Computed values

crystal & space group & theory & result & experimental value \\
\hline
Y$_{4}$Pt$_{3}$Ga & Pmm2, orthorhombic & r²SCAN & calculated density 9.33 g/cm3; decomposition energy (negative if stable) 17 meV per atom; DOS at E$_{F}$ 0.66 per eV per atom & - \\
TlSeS & C2, monoclinic & r2SCAN+rVV10 & calculated density 6.51 g/cm3; atomization energy per atom 2.92 eV/atom & - \\
Zr$_{5}$Sn$_{3}$ & P6$_{3}$/mcm, hexagonal & PBEsol & calculated density 7.63 g/cm3; decomposition energy (negative if stable) -23 meV per atom; DOS at E$_{F}$ 0.51 per eV per atom & - \\
K$_{2}$SnO$_{3}$ & Pnma, orthorhombic & r²SCAN & calculated density 3.88 g/cm3; decomposition energy (negative if stable) -22 meV per atom; atomization energy per atom 4.03 eV/atom & density = 3.83 g/cm³ (X-ray density, X-ray diffraction) \\
Ba$_{4}$Sr$_{8}$Ca & R$\bar{3}$m, rhombohedral & r2SCAN+rVV10 & calculated density 2.95 g/cm3; decomposition energy (negative if stable) 31 meV per atom; atomization energy per atom 2.04 eV/atom; DOS at E$_{F}$ 1.18 per eV per atom & - \\
Li$_{2}$EuGeS$_{4}$ & I$\bar{4}$2m, tetragonal & r²SCAN & calculated density 3.70 g/cm3; decomposition energy (negative if stable) -22 meV per atom; atomization energy per atom 4.04 eV/atom & density = 3.694 g/cm³ (tetragonal, 173 K, calculated from X-ray cell) \\
CaCdZn$_{2}$Se$_{4}$ & I$\bar{4}$2m, tetragonal & r2SCAN+rVV10 & calculated density 4.67 g/cm3; decomposition energy (negative if stable) 140 meV per atom; atomization energy per atom 3.25 eV/atom & - \\
Os$_{8}$Ir & I4/mmm, tetragonal & r²SCAN & calculated density 21.49 g/cm3; decomposition energy (negative if stable) 702 meV per atom; atomization energy per atom 7.31 eV/atom & - \\
TlPbSe$_{2}$ & Pmmn, orthorhombic & vdW-DF3-opt2 & calculated density 8.33 g/cm3; decomposition energy (negative if stable) 23 meV per atom; DOS at E$_{F}$ 0.48 per eV per atom & - \\
ordered ZnSn$_{0.5}$Si$_{0.5}$As$_{2}$ & I$\bar{4}$, tetragonal & r²SCAN & calculated density 5.14 g/cm3; decomposition energy (negative if stable) 7 meV per atom; atomization energy per atom 3.06 eV/atom & - \\
Fe$_{6}$CuInN$_{2}$ & Fm$\bar{3}$m, cubic & r²SCAN & calculated density 7.93 g/cm3; atomization energy per atom 4.36 eV/atom; DOS at E$_{F}$ 0.745 per eV per atom & - \\
Mg3ZnSe4 & Pmn21 & r2SCAN+rVV10 & calculated density 3.75 g/cm3; decomposition energy (negative if stable) 25 meV per atom; atomization energy per atom 3.53 eV/atom & - \\